Computed values

Experiment gives SiO2 (amorphous) a mean surface energy of 0.259 J/m² (296 K, surface enthalpy, dried precipitated silica gel, heat of solution calorimetry). Calculations on a (110)-oriented surface of orthorhombic silica (SiO2) in #20 (12.9 Å slab) with PBE+D3(BJ) (remark: doubtful: it includes the strain energy of another functional's geometry) yield a specific surface energy of 1.73 J/m².
Calculations on the (100) orthorhombic CLi surface in #71 (5.4 Å slab) with LAK (remark: doubtful: it includes the strain energy of another functional's geometry) yield a specific surface energy of 0.60 J/m².
With PET-OMat-S (machine-learned potential), we obtain for the (11-20) surface of CoPd in P-6m2 (5.3 Å film) a specific surface energy of 1.70 J/m².
Calculations on the (010) monoclinic GeSiZr2 surface in #11 (3.9 Å slab) with PBE yield a specific surface energy of 1.70 J/m².
With EAM (force field), we obtain for the (11-20) surface of NiCuAl in P3m1 (4.0 Å film) a specific surface energy of 1.62 J/m².
With PBEsol+D3(BJ), we obtain for the (11-20) rhombohedral Mg2SSe surface in #160 (4.1 Å slab) (remark: doubtful: it includes the strain energy of another functional's geometry) a specific surface energy of 0.68 J/m².
With r2SCAN, we obtain for the (100) monoclinic PtSnTe4 surface in #12 (16.4 Å slab) (remark: doubtful: it includes the strain energy of another functional's geometry) a specific surface energy of 0.02 J/m².
Calculations on the (11-20) rhombohedral Al2Cu3Ni3 surface in #166 (8.1 Å slab) with r2SCAN+rVV10 (remark: doubtful: it includes the strain energy of another functional's geometry) yield a specific surface energy of 2.13 J/m².
With LDA, we obtain for the (11-20) surface of MgHgZnS3 in P3m1 (7.9 Å film) (remark: doubtful: it includes the strain energy of another functional's geometry) a specific surface energy of 0.49 J/m².
Calculations on the (11-20) trigonal AlGaInSb3 surface in #156 (6.7 Å slab) with MACE-MPA-0 (machine-learned potential) yield a specific surface energy of 0.42 J/m².
Calculations on the (010) surface of Al2CO in Ima2 (7.8 Å film) with LDA (remark: doubtful: it includes the strain energy of another functional's geometry) yield a specific surface energy of 1.54 J/m².
Calculations on the (110) cubic GaIn surface in #221 (7.5 Å slab) with LDA (remark: doubtful: it includes the strain energy of another functional's geometry) yield a specific surface energy of 0.50 J/m².
Calculations on the (010) orthorhombic MgO2Zn surface in #26 (22.4 Å slab) with PBEsol yield a specific surface energy of 1.31 J/m².
With LDA, we obtain for the (11-20) trigonal AlAsInSb surface in #156 (4.3 Å slab) a specific surface energy of 0.47 J/m².
With LDA, we obtain for the (11-20) rhombohedral PdZn surface in #166 (5.7 Å slab) a specific surface energy of 1.72 J/m².
Calculations on the (001) tetragonal Al3Ru2 surface in #139 (21.4 Å slab) with LDA yield a specific surface energy of 1.45 J/m².
With SevenNet-l3i5 (machine-learned potential), we obtain for the (010) monoclinic AlAs2Ga2P surface in #8 (4.0 Å slab) a specific surface energy of 0.54 J/m².
With PBE, we obtain for the (11-20) rhombohedral CdHgSTe surface in #160 (8.9 Å slab) a specific surface energy of 0.12 J/m².
With PBEsol, we obtain for the (11-20) rhombohedral Al2NP surface in #160 (7.0 Å slab) (remark: doubtful: it includes the strain energy of another functional's geometry) a specific surface energy of 0.59 J/m².
With PBEsol, we obtain for the (010) surface of Al4PAsSb2 in Cm (4.1 Å film) a specific surface energy of 0.55 J/m².
With PBEsol+D3(BJ), we obtain for the (100) surface of AgAl in P2/m (3.7 Å film) (remark: doubtful: it includes the strain energy of another functional's geometry) a specific surface energy of 1.56 J/m².
With MACE-MPA-0 (machine-learned potential), we obtain for the (100) monoclinic Fe3Ni2Pt surface in #12 (15.3 Å slab) a specific surface energy of 2.31 J/m².
Calculations on the (110) surface of TiZrN2 in P4/mmm (6.6 Å film) with r2SCAN+SOC (remark: doubtful: it includes the strain energy of another functional's geometry) yield a specific surface energy of 1.46 J/m².
With PBEsol, we obtain for the (110) L10 CuNi surface (7.0 Å slab) a specific surface energy of 2.24 J/m².
Experimentally, MgO (Fm-3m) has a surface energy of 1.2 J/m² (single crystal, solid-vapour). Calculations on the (11-20) surface of wurtzite MgO in P63mc (16.5 Å film) with PW91 (remark: doubtful: it includes the strain energy of another functional's geometry) yield a specific surface energy of 1.37 J/m².
Calculations on the (001) monoclinic AgAu4 surface in #12 (12.3 Å slab) with PBEsol yield a specific surface energy of 1.16 J/m².
Calculations on the (001) orthorhombic CN4Ti4V surface in #71 (22.3 Å slab) with PBEsol yield a specific surface energy of 3.02 J/m².
With MACE-MPA-0 (machine-learned potential), we obtain for the (11-20) trigonal LaO6TaTi surface in #149 (10.5 Å slab) a specific surface energy of 0.86 J/m².
Calculations on the (100) orthorhombic Al4GaSb5 surface in #44 (8.7 Å slab) with PBEsol yield a specific surface energy of 0.62 J/m².
Calculations on the (010) monoclinic N4NbTiZr2 surface in #12 (4.7 Å slab) with PBEsol (remark: doubtful: it includes the strain energy of another functional's geometry) yield a specific surface energy of 2.98 J/m².
When Au (Fm-3m) is measured, the mean surface energy is 1.35 J/m². With CHGNet 0.3.0 (machine-learned potential), we obtain for the (111) fcc gold surface (14.1 Å slab) a specific surface energy of 0.36 J/m².
Calculations on the (100) surface of HfO2 in Pca21 (7.8 Å film) with LDA (remark: doubtful: it includes the strain energy of another functional's geometry) yield a specific surface energy of 1.93 J/m².